{"compound": "(100)-oriented tetragonal CoCuNi surface", "space_group": "P4/nmm", "system": "film 3.7 angstroms in thickness", "method": "r2SCAN", "remark": "doubtful: it includes the strain energy of another functional's geometry", "surface energy [J/m²]": 2.27}
{"compound": "orthorhombic Sc7SiZr", "space_group": "Fmm2", "method": "MACE-MPA-0 (machine-learned potential)", "volume [Å³ per atom]": 22.3}
{"compound": "ScHfZn2", "space_group": "Fm-3m", "method": "PET-OMAD-S (machine-learned potential)", "volume [Å³ per atom]": 17.6}
{"compound": "(010)-oriented orthorhombic Ba2In4IrPd surface", "space_group": "Amm2", "system": "film 6.8 angstroms in thickness", "method": "r2SCAN", "density of states within about 0.2 eV of the Fermi level [states/eV per atom]": 0.421}
{"compound": "CaAuF4", "space_group": "I4/mcm", "system": "neutral Au vacancy, 24-atom cell, from the pure elements", "method": "PBEsol", "formation energy [eV]": -0.20}
{"compound": "monoclinic Al7Ca3Mg2", "space_group": "C2/m", "method": "HSE06", "density of states within about 0.4 eV of the Fermi level [states/eV per atom]": 0.360}
{"compound": "SrLiTeF", "space_group": "P4/nmm", "method": "HSE06", "lattice constant a [Å]": 4.309, "lattice constant c [Å]": 9.537, "density [g/cm³]": 4.522, "mean distance to the nearest neighbour [Å]": 2.641, "mean distance from Li to its 8 nearest neighbours [Å]": 2.901}
{"compound": "rhombohedral O6Sc2TiV", "space_group": "R3", "method": "HSE06", "remark": "not the ground state", "calculated widest gap near the Fermi level [eV]": 3.125, "calculated gap between filled and empty levels [eV]": 1.615, "largest spin moment on one atom [μB]": 2.494}
{"compound": "monoclinic Ag5Pd6Sn", "space_group": "P2/m", "system": "Sn(Ag) (q = 0) defect (next to 2 Ag, 8 Pd and 2 Sn), calculated in a cell of 24 atoms", "method": "GAM", "density of states within about 0.4 eV of the Fermi level [states/eV per atom]": 0.311}
{"compound": "(010)-oriented orthorhombic Ca3Cu2O5 surface", "space_group": "Immm", "system": "film 7.6 angstroms in thickness", "method": "WC", "electron affinity [eV]": 3.92}
{"compound": "Rb2NbO3F", "system": "(100) film, about 10 Å thick, with Cs for the outermost Rb", "method": "vdW-DF3-opt1", "calculated smallest direct gap [eV]": 1.169}
{"compound": "(100)-oriented orthorhombic GaMgNO surface", "space_group": "Pca2_1", "system": "film 5.6 angstroms in thickness", "method": "LDA", "electron affinity [eV]": 3.65}